Computed values

## orthorhombic Sc3Mg2ZrSi4 (space group Cmcm)
r2SCAN results
density: 3.48 g/cm³
energy above competing phases: 21 meV/atom
cohesive energy: 4.69 eV/atom
states at Fermi level: 0.31 per eV per atom

## monoclinic Ni2CoSe2 (space group C2)
r2SCAN results
density: 7.34 g/cm³
energy above competing phases: 79 meV/atom
cohesive energy: 4.02 eV/atom
states at Fermi level: 0.44 per eV per atom

## LaCoGe (space group I41md)
PBE results
density: 7.10 g/cm³
energy above competing phases: 57 meV/atom
cohesive energy: 4.88 eV/atom
states at Fermi level: 0.69 per eV per atom

## tetragonal TlAgCd2Se4 (space group I-42m)
r2SCAN+rVV10 results
density: 6.20 g/cm³
energy above competing phases: 20 meV/atom
cohesive energy: 2.84 eV/atom

## monoclinic Na2C2O4(CO3) (space group P21/m)
r2SCAN results
density: 1.96 g/cm³
energy above competing phases: 47 meV/atom
cohesive energy: 5.32 eV/atom

## Na2Ba3C6S4 (space group R-3m)
r2SCAN+rVV10 results
density: 3.53 g/cm³
energy above competing phases: 63 meV/atom
cohesive energy: 5.67 eV/atom
states at Fermi level: 0.12 per eV per atom

## triclinic AuSnF6 (space group P-1)
r2SCAN results
density: 5.97 g/cm³
energy above competing phases: 18 meV/atom
cohesive energy: 3.51 eV/atom

## tetragonal WSeF4 (space group I4mm)
r2SCAN+D4 results
density: 4.76 g/cm³
energy above competing phases: 102 meV/atom